Within RPBE, regular silicon-silicon bond near the interface of SiO₂ on Si(001) (0.2 Å into the amorphous SiO2 from interface 2, total charge 0, reaction: Si-Si + NH3 → Si-NH2 + H-Si) (remark: one path at one site in one model; the bonds that change differ from those named; not checked against measurements) is found to have an initial-state energy, E_IS, with the lone neutral site and NH₃ in the gas phase as the energy zero of 0.51 eV, an apparent reaction barrier measured from the isolated neutral site and gaseous NH₃ of 3.44 eV and an E_FS relative to neutral site + NH₃(g) of 2.75 eV.